Simulation summary

At the r2SCAN level, the (11-20) surface of HfTe in P-6m2 (7.4 Å film) shows an electron affinity of 3.59 eV.
At the LDA+U level, the (110) Pb$_2$Ti$_3$O$_8$ surface in C2/m (slab thickness = 5.3 Å) shows an electron affinity of 2.81 eV.
At the PBEsol level, the (100) BaZnTiSe$_4$ surface in P4/nbm (slab thickness = 4.1 Å) shows an electron affinity of 3.64 eV.
At the vdW-DF3-opt1 level, the (110) ordered Hg$_{0.5}$Zn$_{0.5}$O surface in I$\bar{4}$2d (slab thickness = 8.8 Å) shows an electron affinity of 5.18 eV.
In the lab, Ag2S (P21/c) shows an electron affinity of 3.66 eV. According to SOGGA, the (001) Ag$_2$S surface in P2$_1$2$_1$2$_1$ (slab thickness = 10.6 Å) has an electron affinity of 5.06 eV.
According to SCAN+rVV10, the (11$\bar{2}$0) SrNiTeO$_6$ surface in P312 (slab thickness = 7.5 Å) (remark: doubtful: the cells may be in different spin or electronic states, so their differences needn't come from the stated change) has an electron affinity of 5.87 eV.
At the LDA level, the (010) ordered InP$_{0.5}$Sb$_{0.5}$ surface in Cm (slab thickness = 6.6 Å) shows an electron affinity of 4.58 eV.
At the HSEsol level, a (010) film of BaZnP (about 12 Å thick (on the ordered crystal's own axes), with Hg for the outermost Zn) shows an electron affinity of 3.03 eV.
At the r2SCAN+D3(BJ) level, a sheet of Hf3Pt2Se10 in C2/m (1 layer) shows an electron affinity of 4.63 eV.
According to r2SCAN, the (100) Rb$_2$MgCl$_2$I$_2$ surface in I4/mmm (slab thickness = 12.7 Å) has an electron affinity of 1.68 eV.
At the HSE06 level, the (100) surface of Li2CdSiS4 in I-4 (14.0 Å film) shows an electron affinity of 2.60 eV.
In the lab, V2O5 (Pmmn) shows an electron affinity of 6.46 eV. At the PBEsol level, the (100) orthorhombic V$_2$O$_5$ surface in Pmmn (slab thickness = 3.5 Å) shows an electron affinity of 5.22 eV.
According to HSE06, the (100) BiSO$_3$F surface in P2$_1$/m (slab thickness = 9.1 Å) has an electron affinity of 2.63 eV.
At the r2SCAN level, an ultrathin sheet of LaOAt shows an electron affinity of 2.72 eV.
According to r2SCAN+rVV10, the (001) ScBiO$_3$ surface in P2$_1$/c (slab thickness = 15.0 Å) has an electron affinity of 2.40 eV.
At the HSE06 level, cerium at the thorium position (Ce$_\text{Th}$) in a sheet of Th$_2$S$_2$SeH$_2$ (doped with 25% cerium) (remark: doubtful) shows an electron affinity of 5.75 eV.
At the r2SCAN+D3(BJ) level, the (001) Na$_5$InS$_4$ surface in P2$_1$/m (slab thickness = 15.6 Å) shows an electron affinity of 1.52 eV.
At the HSE12 level, the (100) surface of tetragonal BaO2 in I4/mmm (20.8 Å film) shows an electron affinity of 1.16 eV.
At the r2SCAN level, the (100) Cs$_2$PdTe$_2$ surface in Immm (slab thickness = 4.1 Å) shows an electron affinity of 2.98 eV.
At the HSE06 level, the (11$\bar{2}$0) CdSnO$_3$ surface in R3c (slab thickness = 5.5 Å) shows an electron affinity of 4.65 eV.
According to r2SCAN, the (11$\bar{2}$0) HfPt$_2$O$_6$ surface in P$\bar{3}$1m (slab thickness = 10.4 Å) has an electron affinity of 6.02 eV.
According to r2SCAN+rVV10, the (010) ordered In$_{0.8}$Ga$_{0.2}$P$_{0.2}$As$_{0.8}$ surface in Cm (slab thickness = 8.4 Å) has an electron affinity of 3.90 eV.
At the optB86b-vdW level, the (11$\bar{2}$0) Y$_2$CN$_2$O$_2$ surface in P$\bar{3}$m1 (slab thickness = 7.4 Å) shows an electron affinity of 2.03 eV.
According to HISS, a film, in (110) orientation, of Sr$_2$V$_2$O$_7$ (around 12 Å in thickness, indices relative to the ordered structure's axes, outermost O exchanged for S) has an electron affinity of 3.58 eV.
At the PBEsol level, a film, in (100) orientation, of BaAl$_2$S$_4$ (roughly 8 angstroms thick, using the ordered phase's crystallographic axes) shows an electron affinity of 2.76 eV.
At the WC level, the (11$\bar{2}$0) HgGeSe surface in P3m1 (slab thickness = 9.8 Å) shows an electron affinity of 3.89 eV.
At the HSE03 level, a sheet of SiAsS in P-1 (2 layers) shows an electron affinity of 3.72 eV.
At the LDA+U level, a film, in (100) orientation, of Pb$_2$SnS$_3$ (~8 Å thick ({110} of the parent cubic lattice), outermost Pb replaced by Cd) shows an electron affinity of 4.48 eV.
According to r2SCAN, the (010) CsHIF$_7$ surface in P$\bar{1}$ (slab thickness = 15.5 Å) has an electron affinity of 3.18 eV.
At the LDA level, the (001) surface of LaVO4 in I41/a (14.8 Å film) shows an electron affinity of 4.09 eV.
According to WC, the (100) ordered Cd$_{0.2}$Zn$_{0.8}$O surface in I$\bar{4}$ (slab thickness = 11.0 Å) has an electron affinity of 5.00 eV.
At the r2SCAN level, cobalt at the manganese position (Co$_\text{Mn}$) in a sheet of Ca$_2$MnI$_6$ (on 1 of 4 sublattice sites) shows an electron affinity of 4.98 eV.